DFT results

According to DFT (PBE), FeLiF4 (I41/amd, #141) (under 5 GPa) (remark: not the ground state; doubtful) has a calculated energy band gap of 1.09 eV.